When molybdenum nickel phosphide (MoNiP) (Pnma, no. 62) is calculated with DFT (r2SCAN), the Im ε_inter at ħω = 0.5 eV is 64, the Im ε_inter at ħω = 0.75 eV is 36, the Im ε_inter at ħω = 1 eV is 32, the Im ε_inter at ħω = 1.25 eV is 26, the Im ε_inter at ħω = 1.5 eV is 24 and the Im ε_inter at ħω = 2 eV is 21.
We ran r²SCAN+rVV10 on CdSrBaSbP (Cmc2_1, no. 36) and found that its m_h* along a is 0.19 m_e, its b-axis hole mass m_h,b is 1.0 m_e and its m_h* along c is 1.5 m_e.